Computed values

Q: What does r²SCAN molecular dynamics give for a recoiling Hf atom in HfO2 (monoclinic baddeleyite structure, axes a < b < c, β = 99°, bonded to 7 O, 192-atom cell at 0 K, kicked along [-1 0.71 -0.52], 22° from pointing at a bonded neighbour, on a line that passes 0.8 Å from the O atom 4.9 Å ahead) (remark: this method missed its lab check in oxides; from the kinematics of one head-on collision with a free atom)?
A: The E_min of H ions to transfer E_d (any surviving defect) is 1390 eV, the E_min of He ions to transfer E_d (any surviving defect) is 362 eV, the E_min of B ions to transfer E_d (any surviving defect) is 144 eV, the E_min of F ions to transfer E_d (any surviving defect) is 89.4 eV, the E_min of Ar ions to transfer E_d (any surviving defect) is 52.0 eV and the E_min of As ions to transfer E_d (any surviving defect) is 37.3 eV.

Q: What does r²SCAN molecular dynamics give for a recoiling Te atom in Sb2Te3 (tetradymite structure, bonded to 3 Sb, 140-atom cell at 0 K, at r2SCAN+rVV10's lattice, kicked about 3° off the line of one of its bonds, towards that neighbour, 3° from pointing at a bonded neighbour, 53° from the c axis, on a line that passes 0.2 Å from the Sb atom 3.0 Å ahead) (remark: not checked against measurements; may depend on the cell's size, as an interstitial ended nearer an image of its vacancy; a replacement chain ran right across the periodic cell, so a large crystal's damage may differ; from the kinematics of one head-on collision with a free atom)?
A: The E_min of H ions to transfer E_d (any surviving defect) is 1100 eV, the E_min of He ions to transfer E_d (any surviving defect) is 290 eV, the E_min of B ions to transfer E_d (any surviving defect) is 119 eV, the E_min of F ions to transfer E_d (any surviving defect) is 75.8 eV, the E_min of Ar ions to transfer E_d (any surviving defect) is 47.1 eV and the E_min of As ions to transfer E_d (any surviving defect) is 36.7 eV.

Q: What does r²SCAN molecular dynamics give for the P PKA in indium monophosphide (InP) in No. 216 (struck atom coordinated to 4 In, 144 atoms per cell, 0 K, momentum transfer along [-0.08 -1 -0.75], 33° off the direction to a bonded atom, P lying 4.1 Å downrange at a lateral offset of 0.7 Å) (remark: not checked against measurements; from the kinematics of one head-on collision with a free atom)?
A: The E_min of H ions to transfer E_d (any surviving defect) is 123 eV, the E_min of He ions to transfer E_d (any surviving defect) is 37.0 eV, the E_min of B ions to transfer E_d (any surviving defect) is 19.6 eV, the E_min of F ions to transfer E_d (any surviving defect) is 15.9 eV, the E_min of Ar ions to transfer E_d (any surviving defect) is 15.2 eV and the E_min of As ions to transfer E_d (any surviving defect) is 18.1 eV.

Q: What does r²SCAN molecular dynamics give for the Si PKA in disilicon dinitride oxide (Si₂N₂O) (sinoite structure, axes c < b < a, bonded to 3 N and 1 O, 200-atom cell at 0 K, recoil about 3° off [100] and 59° from pointing at a bonded neighbour, passing 1.5 Å from the N atom 0.9 Å ahead) (remark: this method missed its lab check in oxides; a lower window of damage may have been missed; from the kinematics of one head-on collision with a free atom)?
A: The E_min of H ions to transfer E_d (any surviving defect) is 367 eV, the E_min of He ions to transfer E_d (any surviving defect) is 112 eV, the E_min of B ions to transfer E_d (any surviving defect) is 61.2 eV, the E_min of F ions to transfer E_d (any surviving defect) is 51.0 eV, the E_min of Ar ions to transfer E_d (any surviving defect) is 50.6 eV and the E_min of As ions to transfer E_d (any surviving defect) is 61.9 eV.

Task: estimate the r²SCAN molecular dynamics result for the W PKA in tungsten(IV) sulfide (WS₂) (2H polytype, coordinated by 6 S, 150-atom supercell, T = 0 K, r2SCAN+rVV10 lattice parameters, recoil direction about 3° from [1̄010] and 38° from the direction to a bonded neighbor, impact parameter 1.5 Å with the S atom 1.9 Å ahead) (remark: not checked against measurements; may be off, as a trajectory didn't conserve energy well; from the kinematics of one head-on collision with a free atom).
Answer: E_min of H ions to transfer E_d (any surviving defect) 1430 eV, E_min of He ions to transfer E_d (any surviving defect) 373 eV, E_min of B ions to transfer E_d (any surviving defect) 148 eV, E_min of F ions to transfer E_d (any surviving defect) 91.6 eV, E_min of Ar ions to transfer E_d (any surviving defect) 53.0 eV and E_min of As ions to transfer E_d (any surviving defect) 37.8 eV